With DD-PBE0 on HSE06 geometries, we obtain for S on As's site next to interstitial H in zinc-blende GaAs (space group F-43m) (charge +1, spin 1/2, about C3v symmetry, nucleus: As with 4 Ga at 2.42 to 2.45 Å, 4.57 Å from the atom with the most spin, mean of 3 alike) (remark: this charge is never the stable one) a C_Q(⁷⁵As) of 6.83 MHz and a net spin within the atom's Voronoi cell of 0.041 electrons.